DFT results

ordered GaAs₀.₅Sb₀.₅ (Cm)
functional: r2SCAN
remark: without LO-TO splitting
ω_max(Γ): 255 1/cm